First-principles data

Crystal	Case	Method	Remark	Result
interstitial-type O defect near the boundary of non-crystalline Al2O3 on non-crystalline InGa3Zn2O8	0.9 Å into the amorphous InGa3Zn2O8 from interface 2, bonded to 1 Al + 1 Ga + 1 O at charge +2, bonded to 1 Ga + 1 In + 1 Zn at charge -2	HSE	one site in one model; a metastable level; includes a wider rearrangement of the stack; the defect moves or rebonds away from this site; not converged with the cell's size; its depth differs with its charge; this method missed its lab check; includes rebonding	charge transition level above the a-InGa3Zn2O8 VBM for -1 → -2, at the fixed geometry of the initial charge state 3.09 eV; E(q = -2, geometry of q = -1) − E(q = -2, relaxed geometry) 1.97 eV; ΔQ (-1/-2) 6.6 amu^½ Å
near-interfacial V_O in an amorphous HfO2/InGa3Zn2O8 bilayer, both layers amorphous	3.0 Å from interface 2 in a-HfO2, coordinated by 3 Hf	HSE	one site in one model; one charge is only metastable; not converged with the cell's size; a lower structure may be missing; this method missed its lab check; includes rebonding	charge transition level above the a-InGa3Zn2O8 VBM for +1 → +2, at the fixed geometry of the initial charge state 2.31 eV; E(q = +2, geometry of q = +1) − E(q = +2, relaxed geometry) 1.78 eV; ΔQ (+2/+1) 16.6 amu^½ Å